Computed values

rVV10 gives hexagonal CHF3 (P6_3) (at 8 GPa) a theoretical direct band gap of 9.937 eV.